Simulation summary

We ran PBEsol on HSE06 geometries on the mean line of the regular Si atoms inside the Si in a stack of HfO2/SiO2 on Si(001) (model 2) (remark: one small model of the interface; the frozen core made Si's shifts 12% too large in test molecules) and found that its standard deviation of the site-resolved initial-state Si 2p XPS shifts is 0.07 eV.